| Compound | Symmetry | Case | Functional | Remark | Result | observed |
|---|---|---|---|---|---|---|
| hafnium nitride (HfN) | P63/mmc | Zr replacing Hf, biaxial ε∥ = -3% on (0001), 5.56% Zr | GGA-PBE | - | N(E) within ~0.4 eV of EF 0.275 states/eV per atom | - |
| ZrSn2S4Se2 | Cm | - | r²SCAN+D3(BJ) | - | lattice parameter a 6.424 Å; lattice parameter b 3.713 Å; c 18.01 Å; ρ_calc 4.753 g/cm³; ⟨dNN⟩ 2.599 Å; mean Zr–neighbor distance (6 nearest neighbors) 2.623 Å | - |
| beta-Ga2O3 | C2/m | - | PBE+D4 | - | computed minimum vertical band gap 2.011 eV | smallest direct gap = 4.9 eV (β, ARPES) |
| ordered AlP0.5As0.5 | Pmc21 | - | GGA-PBE | - | volume per atom 22.1 Å3/atom | - |
| tin silicide (SnSi11) | P1 | - | r²SCAN | - | computed band gap Eg 0.51 eV | - |
| palladium nickel gallium arsenide (PdNiGaAs) | Pmn21 | - | GGA-PBEsol | - | formation energy from the elements -0.43 eV atom⁻¹ | - |
| intermetallic Pt3In2(0001) surface | P63/mmc | 6.9 Å thick layer | GGA-PBE | doubtful | N(E) within ~0.2 eV of EF 0.417 states/eV per atom | - |
| SnSSe | P-3m1 | - | PBE+D3(BJ) | - | lattice parameter a 3.749 Å; c 11.79 Å | a = 3.723 Å (CdI2 type (C6)) |
| VS2O8 | R3 | F substituting for O (site 8 of 8), 1 in 24 | HSE06 | - | computed energy separation between the highest filled and lowest empty states 1.701 eV; cell spin magnetic moment 4 μB; largest on-site spin moment 1.517 μB | - |
| KSn2AsBr2 | P-6m2 | - | GGA-PBEsol | - | lattice parameter a 4.174 Å; c 11.97 Å; ρ_calc 4.702 g/cm³; ⟨dNN⟩ 3.069 Å; shortest interatomic distance d_min 2.936 Å | - |
| In3Se2S | Cm | free-standing 2D crystal, 2 layers thick | r²SCAN+D3(BJ) | doubtful | EA 4.53 eV | - |
| B19 WIr(001) surface | - | 9.7 Å thick layer | GGA-PBEsol | - | computed band gap Eg 0.00 eV | - |
| LiZnN | F-43m | (110) surface, 6.9 Å film | PET-OMAD-S (machine-learned potential) | - | surface energy per unit area 1.06 J/m² | - |
| Cs3K2Cl5 | P4/mmm | (110) surface, 11.5 Å film | BLYP | - | ionisation energy 4.84 eV | - |
| zirconium niobium carbide (ZrNb3C4) | R-3m | neutral Nb-site vacancy (site 1 of 2), 32-atom cell, μi = μi(pure element) | r²SCAN | - | E_f 5.87 eV | - |
| intermetallic FeCoPt2(110) surface | Pmmm | 4.3 Å thick layer | GGA-PBEsol | - | ⟨dNN⟩ 2.522 Å; film thickness (nucleus to nucleus) 2.177 Å; shortest interatomic distance d_min 2.472 Å | - |
| hafnium zirconium selenide (Hf2ZrSe6) | C2/m | free-standing 2D crystal, 3 layers thick | PBE+D3(BJ) | - | ionisation energy 5.44 eV | - |
| CaGe | Cmcm | - | LDA | - | formation energy from the elements -0.76 eV atom⁻¹ | - |
| rock-salt ScN(001) surface | Fm-3m | 4.5 Å thick layer | PET-OMAD-S (machine-learned potential) | - | surface energy per unit area 1.33 J/m² | - |
| ordered Zn0.5Cd0.5TiO3 | R3 | neutral Zn-site vacancy, supercell of 40 atoms | GGA-PBEsol | - | cell spin magnetic moment 2 μB; largest on-site spin moment 0.114 μB | - |
| PbSnTe2 | P4/mmm | (110) surface, 12.7 Å film | HSE06 | - | computed minimum vertical band gap 1.104 eV | - |
| osmium cobalt antimonide (OsCoSb4) | P2/m | (110) slab, 11.3 Å thick layer | GGA-PBE | doubtful: it includes the strain energy of another functional's geometry | surface energy per unit area 1.04 J/m² | - |
| AgHF2(10-10) surface | R-3m | 5.6 Å thick layer | GGA-PBE | - | surface energy per unit area 0.22 J/m² | - |
| intermetallic Au2Al | - | (001) surface slab, slab thickness of about 9 Å | r²SCAN+SOC | - | N(E) within ~0.2 eV of EF 0.328 states/eV per atom | - |
| rock-salt MgSe | - | neutral Mg-site vacancy, supercell of 32 atoms | PBE+D3(BJ) | - | computed widest band gap in the vicinity of the Fermi level 1.708 eV; computed energy separation between the highest filled and lowest empty states 0.000 eV | undoped MgSe (zinc blende, F-43m): band gap = 4.05 eV (300 K) |
| Cd2Hg4S3Te3 | P3m1 | Bi replacing S (next to 3 Cd and 1 Hg), sublattice concentration 1/9 | GGA-PBEsol | - | lattice parameter a 4.402 Å; c 21.60 Å; average distance from the impurity site to the 4 nearest atoms 2.811 Å; volume change per atom 2.004 % | - |
| Ga4NP3 | P-4m2 | neutral P interstitial, 32-atom cell | r²SCAN | - | cell spin magnetic moment 1 μB; largest on-site spin moment 0.101 μB | - |
| wurtzite AlSb(10-10) surface | - | 11.3 Å thick layer | GGA-PBEsol | - | ⟨dNN⟩ 2.641 Å; film thickness (nucleus to nucleus) 9.379 Å; shortest interatomic distance d_min 2.586 Å | - |
| CeAgCuGe2 | I-4m2 | - | GGA-PBE | - | volume per atom 19.3 Å3/atom | - |
| lithium hafnium oxide (Li2HfO3) | C2/c | - | SCAN | - | computed band gap Eg 4.91 eV | - |
| Ga2PSb | R-3m | - | GGA-PBE | - | formation energy from the elements -0.01 eV atom⁻¹ | - |
| ordered NaCl0.6Br0.4(100) surface | C2/m | 9.1 Å thick layer | BLYP | - | ionisation energy 5.89 eV | - |